* β-Ga2O3 (010) surface without adsorbates, surface O atom (bonded to 3 Ga; level with the adsorbate-free surface's top heavy atom) beside reacted Si2Cl6 (split into Cl4Si2 (on O) and 2 × Cl (on Ga)), coverage 0.73 per nm²: r2SCAN on r2SCAN+rVV10 geometries (remark: the surface is metastable, as it has a lower form; other products may be lower) ground-state q_Bader(O) -1.25 e, QTAIM charge of O in the presence of the core hole, including the hole's charge -0.77 e
* Pca2₁ Hf0.5Zr0.5O2 with 3.12% Sr on cation sites, compensated by vacancies on 1.56% of O sites, (111) film at +3% biaxial strain, one quasi-random Zr16Hf15SrO63 cell, lowest unconstrained path found for polarization reversal in 32 formula units: HSE06 on r2SCAN+rVV10 geometries (remark: the saddle is unconfirmed) theoretical band gap (at the transition state) 5.58 eV
* PtSi (Pnma), free-standing wire, 1.35 nm across and running along [010],, 34 atoms per repeat, as Pt17Si17, 300 K, current along the wire: PBEsol on rescaled r2SCAN geometries (remark: not checked against measurements) ballistic conductance G with a rigid -0.2 eV shift of the Fermi level 8.43 G₀, ballistic conductance G with a rigid -0.1 eV shift of the Fermi level 9.59 G₀, ballistic conductance G with a rigid +0.1 eV shift of the Fermi level 7.64 G₀, ballistic conductance G with a rigid +0.2 eV shift of the Fermi level 7.40 G₀
* clean Si(111)-2×2 with adatoms, band of the Si-Si stretch of SiH2 bonded to two Si (mixed with the Si-Si stretch of SiH3 bonded to Si; one mode per cell) at the reacting site after the step Si2H6(g) → Si2H5* + H* (at an adatom and the nearest rest atom (bare Si and bare Si)), 1.5 nm² cell: rev-vdW-DF2 (remark: not checked against measurements; the product may have lower forms) IR intensity per cell from the dynamic dipole normal to the surface 0.1 km/mol
* a rearranged form of amorphous Al2O3 with OH, after replacing 3.6 OH per nm² by Cl, 1.11 nm² cell: r2SCAN+rVV10 (remark: a rebuilt layer, which a real surface needn't reach; from a provisional projection; one patch of a glass that a learned potential made) average ICOHP of the Cl-Al bonds for added Cl coordinated to 1 Al -7.23 eV
* rutile TiO2 supercell (8 formula units) containing 2 interstitial Li plus 2 La substituting for Ti, lowest arrangement found, stress-free, space group P1, the ideal rutile cell's axes a ≤ b: DFT-LDA (remark: not checked against measurements; the rutile cell is partly reconstructed; another form of the cell is lower in this method) length of lattice vector a 5.065 Å, length of lattice vector b 5.115 Å, c-axis lattice constant 3.153 Å, V/f.u. 38.84 Å^3, maximum angular distortion of the unit cell from 90° 13.2 degrees
* amorphous oxide with a metal composition of In:Ga:Zn = 5:1:6, Zn atom (neighbours O at 1.99, 2.01 and 2.12 Å; H at 1.87 Å; nearest metal Zn at 2.64 Å; 1.87 Å from the defect) at an O vacancy with one H 2.1 Å away (charge -1; as H on metal; the missing O was bonded to 2 In and 2 Zn; the metals nearest to the vacant site are In at 1.4 Å, Zn at 2.2 Å, Zn at 2.6 Å, Zn at 2.7 Å and In at 2.7 Å): r2SCAN meta-GGA (remark: not checked against measurements; a learned potential made the glass; the structure isn't a minimum in HSE06; it may ionize in a larger cell; metals trap two of the electrons, and in HSE06 such forms are almost never as stable as charge +1; without the cell's charged background, about 0.2 eV higher per unit of positive charge; with the core hole its sign may differ) Zn 1s XPS binding energy shift (initial-state approximation) referenced to the mean of all Zn sites in the defect-free film 0.86 eV, Zn 1s binding energy shift without final-state effects, relative to the same atom in the absence of the defect 0.70 eV
* hydroxylated m-ZrO2(001), 7.5 OH nm⁻² in bridging sites, recoil ejection of OH from the surface, kick along the outward normal to the group OH as a whole, which has 2 O-Zr bonds to the surface and whose O lies 0.48 Å below the highest atom, 1.07 nm² cell at 0 K: PBEsol on r2SCAN geometries (remark: not checked against measurements) neutral OH removal energy at frozen geometry 6.10 eV
* Ba-doped monoclinic Hf0.5Zr0.5O2 (P21/c) with Ba on 3.12% of cation sites and charge-compensating vacancies on 1.56% of O sites, clamped to the polar phase's (111) plane at 0% biaxial strain, in its own lowest orientation, one quasi-random Zr16Hf15BaO63 cell: HSE06 on r2SCAN+rVV10 geometries (remark: not checked against measurements; the monoclinic phase is strongly distorted) energy of the highest filled state with respect to the polar Pca2_1 film's, with the anions as the alignment reference 0.07 eV, conduction band edge relative to that of the polar Pca21 film, with levels aligned at the anions -0.15 eV
* amorphous Ga-Zn-O with Ga:Zn = 1:5, Zn atom (bonded to 4 O at 1.87 to 2.34 Å), defect-free, quenched sample 3: r2SCAN meta-GGA (remark: such values missed their lab check; a learned potential made the glass) ⁶⁷Zn quadrupolar coupling constant C_Q 37.7 MHz, EFG asymmetry parameter η 0.78
* interstitial H near the Ge(111)/GeO2 interface, 1.2 Å into the amorphous GeO2 from interface 1, bonded to 1 O at charge +1, bonded to 1 O at charge -1: r2SCAN meta-GGA (remark: one site in one model; a metastable level in HSE06; the H stays a proton, with its electrons on the stack's own atoms; the same calculation in HSE06 missed its lab check) ε(0/-1) − E_VBM, Ge 0.21 eV
* third intermediate in the aqueous cleavage of the Ta-O bond of TaO(OH)2-OTaO(OH)2 (a cluster model of Ta2O5) by HO2⁻ (keeping its O-O bond), 3 further explicit waters, etchant at 1 mol/L, a path on which the metal first binds the new group; at this point: with the bond whole and a new group other than water on the metal: ωB97M-V/SMD//B3LYP-D4 Ta–O(leaving group) Wiberg bond index 0.86
* half-monolayer (2×1) phase of O in triply coordinated sites on Mo(110), O atom (in ClMoO2; bonded to Mo, and to 2 Mo of the surface) of the adsorbed product of the step MoO2Cl2 → MoO2Cl* + Cl*, coverage 0.89 per nm²: r2SCAN ΔSCF on r2SCAN+rVV10 geometries (remark: not checked against measurements; the product may have lower forms) O 1s BE shift (after adding the work function of the surface without adsorbates, reference: O attached to Mo in MoO2Cl2 vapor) -2.86 eV, O 1s BE shift, initial-state part (adsorbate-free surface WF added, reference: O bonded to Mo in gas-phase MoO2Cl2) 0.16 eV, O 1s BE shift due to final-state effects, referenced to O bound to Mo in MoO2Cl2 vapor (WF of the adsorbate-free surface added to the BE) -3.02 eV
* gaseous IrHF, name: fluorohydridoiridium: binary-encounter-Bethe (BEB) theory on G0W0 levels//ωB97X-D3(BJ) (remark: not checked against measurements; a ground state's spin is unsure) total electron-impact ionization cross section at 70 eV 8.56 Å², total electron-impact ionization cross section at 100 eV 8.49 Å², total electron-impact ionization cross section at 200 eV 7.06 Å², total electron-impact ionization cross section at 500 eV 4.33 Å², total electron-impact ionization cross section at 1000 eV 2.68 Å²
* o-Hf0.5Zr0.5O2 layer with a TiN(111) electrode on each side, interstitial F (1.1 Å outside the electrode's outer plane that the polarization points towards; nearest its centre are F at 0.0 Å, Zr at 2.2 Å and Ti at 2.2 Å) in a stack: PBEsol on r2SCAN geometries (remark: atoms' shifts narrowly missed their lab check; one small model of the interface; the stack's own moments are left out) initial-state shift in the 1s binding energy of one nitrogen atom caused by the defect centered 2.9 Å away 0.01 eV, mean initial-state O 1s core-electron binding energy shift (ΔCEBE) induced by the defect on 4 atoms lying 2.9 Å from its centre 0.02 eV, initial-state shift in the 1s binding energy of one oxygen atom caused by the defect centered 3.2 Å away 0.06 eV, initial-state shift in the 1s binding energy of one oxygen atom caused by the defect centered 3.3 Å away 0.05 eV, initial-state shift in the 2p binding energy of one titanium atom caused by the defect centered 3.5 Å away 0.02 eV
* bixbyite In2O3 (Ia-3), pair made of a nitrogen-for-oxygen substitution and a molybdenum-for-indium substitution, charge +1, spin 1/2, on the In site with 6 O at a mean 2.19 Å, about C1 symmetry, nucleus: In with 6 O at 2.12 to 2.27 Å, 3.4 Å from the atom with the most spin: HSE06 hybrid DFT (remark: the isotropic part lacks core polarization) ¹¹⁵In HFC tensor principal value closest to zero 191 MHz, intermediate-magnitude principal value of the ¹¹⁵In hyperfine tensor 191 MHz, largest-magnitude principal value of the ¹¹⁵In hyperfine tensor 204 MHz
* the reaction SiH4* → SiH3* + H* on Si-terminated NbSi2(10-12) precovered with 16.3 F per nm², 1.53 nm² cell: r2SCAN+rVV10//rev-vdW-DF2 (remark: the same calculation in rev-vdW-DF2 missed its lab check on clean surfaces' barriers; the layer has a lower arrangement that the search missed; the surface itself rearranges; the layer rearranges into a higher form than its reference, and a lower one may exist; may include a further rebuilding of the surface) saddle-point energy with respect to the gaseous reactant 1.34 eV
* SnSSe(S-Sn-Se)/ZrSe2 on sliding AbC AcB → AbC BaC, SnSSe on top and its atoms listed from the bottom, sites lettered from the bottom, anions in capitals, strained to a common lattice: DFT-LDA (remark: not checked against measurements; rough, as the gap is nearly or fully closed) change in the vacuum-to-vacuum electric potential difference, top minus bottom -190.2 mV, 2D ferroelectric polarization (half the magnitude of the out-of-plane dipole change per area on switching) 0.842 pC/m, sliding energy barrier from AbC AcB stacking 27.24 meV per unit cell, sliding barrier per unit area out of AbC AcB stacking 2.295 meV/Å², sliding energy barrier from AbC BaC stacking 8.02 meV per unit cell, max. interlayer shear stress τ_max leaving AbC AcB stacking order 482 MPa
* reaction Si2Cl6* → 2 SiCl3* on Ni-terminated δ-Ni2Si(100) (axes b < a < c) precovered with 13.4 Si per nm², 1.05 nm² cell: harmonic transition-state theory on rev-vdW-DF2 (remark: this method missed its lab check on clean surfaces' barriers; the surface itself rearranges; a lower path, on which other bonds change too, may exist; only an estimate, as no saddle converged) log10 of the reverse rate coefficient in s⁻¹ per surface site at 300 °C, for unit coverages of the reacting species -8.5
* the reaction Ir(MeCp)(chd)* → Ir(cyclo[CH2CHCHCHCHCH])(MeCp)* + H* on Ir(211) precovered with 1.6 (MeCp) per nm², 1.82 nm² cell, chd: 1,3-cyclohexadiene: optB88-vdW//rev-vdW-DF2 (remark: the same calculation in rev-vdW-DF2 missed its lab check on clean surfaces' barriers; the clean surface's value is doubtful; it binds differently on the clean surface) transition-state energy relative to that on the clean surface, both referenced to the gas phase 1.85 eV
* gas-phase ligand-exchange reaction HfH3(CH3O) + BH3 → HfH4 + BH2OCH3: PW6B95-D3(BJ)//ωB97X-D3(BJ) (remark: not checked against measurements) H(products) − H(reactants) at 298 K 65.9 kJ mol⁻¹
* step in which adsorbed Rh(CH3)(CO)2 and adsorbed H react to give adsorbed Rh(CO)2 and adsorbed CH4 on Rh(100): optB88-vdW//rev-vdW-DF2 (remark: the same calculation in rev-vdW-DF2 missed its lab check; the saddle is only one stage's, and another may be higher; DFT didn't follow the whole path) E_act vs. separately adsorbed reactants 0.49 eV
* zinc blende Al0.75Sc0.25N co-doped with 2.08% Mg and 2.08% Si on the cation sites, stress-free, one quasi-random Al34Sc12SiMgN48 cell: DFT (PBEsol) (remark: not checked against measurements) unit-cell dimension a 4.496 Å
* ruthenium (10-10) surface, bare before adsorption, with 1.1 × 10¹⁴ I atoms/cm² adsorbed, reaction I(g) → I(surface), 0.92 nm² cell: r2SCAN+rVV10 (remark: this method missed its lab check; r2SCAN+rVV10's magnetism here may be an artefact) ΔEr averaged over coverage from 0 to this value -3.63 eV